Computed values

Cl6 Ge2 Sr1 [C2/m, no. 12] by r2SCAN+rVV10 (remark: without LO-TO splitting) -> top zone-centre optical mode 263 cm^-1
Br4 Li1 Na1 Sr1 [Cm, no. 8], pressure: 2 GPa by r2SCAN meta-GGA (remark: without LO-TO splitting) -> top zone-centre optical mode 274 cm^-1
SrSc2O4 [Ama2], -0.5% biaxial strain in the (010) plane by r2SCAN meta-GGA (remark: without LO-TO splitting) -> top zone-centre optical mode 739 cm^-1
Pt1 Rh1 Sc2 [P4/mmm, no. 123] by DFT (PBEsol) (remark: without LO-TO splitting) -> top zone-centre optical mode 311 cm^-1